First-principles data

Crystal & Space group & Theory & Result \\
\hline
SrIn2 & Imma & r2SCAN & volume-specific absorption cross-section σ$_{abs}$/V of a small sphere in H₂O (400–700 nm) 11 μm²/μm³; volume-specific absorption cross-section σ$_{abs}$/V of a small sphere in H₂O (700–1350 nm) 4.0 μm²/μm³ \\
tetragonal YCoGa$_{5}$ & P4/mmm, No. 123 & r2SCAN & ⟨V$_{Bader}$⟩(Y) 14.7 Å3; ⟨V$_{Bader}$⟩(Co) 14.0 Å3; ⟨V$_{Bader}$⟩(Ga) 18.0 Å3 \\